First-principles data

According to DFT (r2SCAN), Bi2Ge3S6 [C2/m, #12] (remark: has imaginary modes) has a high-frequency dielectric constant of 13.5, a refractive index of 3.68, a linear birefringence of 0.307, a R (below Eg) of 0.328, an electronic polarizability of 51.3 Å³ per formula unit and a highest polar LO phonon frequency of 298 cm-1.
According to r2SCAN + SOC, Ba5Bi2O2 [C2/m, #12] (remark: The undoped crystal's own electrons and holes change the coefficient by 10 μV/K or more up to 10¹⁹ per cm³ at 900 K, and the second set's often at heavier doping and lower temperature too. Those values hang on the gap, and on giving electrons and holes the same relaxation time. r2SCAN usually makes a gap too narrow. HSE06 gives these bands a gap of 1.11 eV) has a 600 K thermoelectric power (TEP) without doping of -232 uV/K and a 900 K thermoelectric power (TEP) without doping of -242 uV/K.
According to r2SCAN+rVV10 and r2SCAN, GaGeSbSe [P3m1, #156] has a max. longitudinal piezo coefficient e of 0.31 C/m2, a max. longitudinal piezo coefficient d of 10.9 pC/N, a maximum piezoelectric strain constant in shear of 13.0 pC/N, an abs(dh) of 4.1 pC/N, a max. longitudinal piezo voltage constant g of 124 mV m/N and a max. thickness-mode k² of 1.2 %.
According to DFT (r2SCAN), potassium tetraperoxovanadate [I-42m, #121] has a highest transverse thin-film piezoelectric coefficient e31,f of 0.59 C/m2.